Crystal  Space group  Theory  Magnetic moment [μ_B/atom]
langasite-type SNGS  -  r2SCAN meta-GGA  0.00
Pb4GeTeS4  #160  r2SCAN+rVV10  0.00
NaLi16Tl15Zn16S32  #1  r2SCANh  0.00
KSrNb2O6  #225  r2SCAN meta-GGA  0.00